Computed values

Formula & Space group & Case & Method & Lowest optical phonon at the zone centre (negative if imaginary) [cm⁻¹] \\
\hline
InSn & #123 & uniaxial [100] strain of +2%, laterally clamped & DFT-PBEsol & 24.18 \\
Co$_{5}$Pt & #65 & - & PET-OMat-S (machine-learned potential) & 117.7 \\
ZrTiV4Mo6 & C2/m & - & PET-OMat-S (machine-learned potential) & 128.8 \\
ε-TiO & - & -1.6% (10$\bar{1}$0) biaxial strain & DFT-PBEsol & 257.7 \\